Computed values

Formula, Symmetry, Functional, Maximum on-site magnetic moment [Bohr magnetons], Magnetic polarization J [T], Modulus of the electron spin polarization P(E_F) [%], E(lowest non-FM order) − E(FM) [meV per magnetic atom]
ZrTi2Nb2In, P4mm, DFT-r2SCAN, 0.87, 0.00, 0.00, -28